1. corundum (aluminum(III) oxide), H-Zn pair (H$_{\mathrm{i}}$–Zn$_{\mathrm{Al}}$), charge +1, spin 1/2, about C1 symmetry, nucleus: H with 1 O at 0.99 Å, part of the defect, 2.52 Å from the atom with the most spin: DD-PBE0 on HSE06 geometries ¹H isotropic hyperfine coupling constant 0.45 MHz, ¹H dipolar hyperfine coupling T (A∥ = a$_{iso}$ + 2T) 3.54 MHz, Voronoi spin population of the atom -0.001 electrons
2. HfO2 [Pca21], Al on Hf's site next to interstitial H, charge +1, spin 1/2, about C1 symmetry, nucleus: H with 1 O at 0.98 Å and 1 Hf at 2.45 Å, part of the defect, 3.33 Å from the atom with the most spin: DD-PBE0 on HSE06 geometries (remark: a lower, rearranged state exists; the electron may be partly the host's own) ¹H isotropic hyperfine coupling constant 0.33 MHz, ¹H dipolar hyperfine coupling T (A∥ = a$_{iso}$ + 2T) 1.92 MHz, Voronoi spin population of the atom 0.002 electrons
3. HfSiO4 [I41/amd], Ti on Hf's site next to interstitial H, charge 0, spin 1/2, about C1 symmetry, nucleus: H with 1 O at 0.98 Å, part of the defect, 2.42 Å from the atom with the most spin: DD-PBE0 on HSE06 geometries ¹H isotropic hyperfine coupling constant 1.96 MHz, ¹H dipolar hyperfine coupling T (A∥ = a$_{iso}$ + 2T) 5.98 MHz, Voronoi spin population of the atom 0.009 electrons
4. h-boron nitride [P6$_3$/mmc], H-B pair (H$_{\mathrm{i}}$–B$_{\mathrm{N}}$), at the measured lattice, charge 0, spin 1/2, about Cs symmetry, nucleus: H with 2 B at 1.24 to 1.38 Å, part of the defect, 1.24 Å from the atom with the most spin: PBEsol on HSE06 geometries ¹H isotropic hyperfine coupling constant 26.8 MHz, ¹H dipolar hyperfine coupling T (A∥ = a$_{iso}$ + 2T) -9.43 MHz, Voronoi spin population of the atom 0.070 electrons